Calculated properties

PBEsol+DMFT run on Pt₄VSi₅ [P3m1, no. 156] finished: long-time d-shell moment in the paramagnet (maximum over sites) = 0.463 Bohr magnetons, largest instantaneous d-shell moment m_inst = 1.955 Bohr magnetons, effective mass enhancement = 1.201